DFT results

r²SCAN+rVV10 gives the added Mo atom (originally bonded to 4 Mo) carrying 3 hfac on Mo(110) with an adatom (1.75 nm² cell) (remark: a state may be metastable; crowded by its periodic images) a Bader charge of the Mo atom of 1.13 e, a total Bader charge of the ligands of -6.40 e, an outward displacement of the Mo atom of 0.19 Å, a length of the Mo atom's shortest bond to the surface of 2.52 Å and a number of the Mo atom's remaining bonds to the surface of 2.

r2SCAN meta-GGA gives a Moᵢ center in Al7 In1 N8 in Cm, no. 8 (alloy with an ordered atomic arrangement) (remark: this charge state isn't settled) a Bader charge of the Mo atom (defect charge +4) of 1.52 e.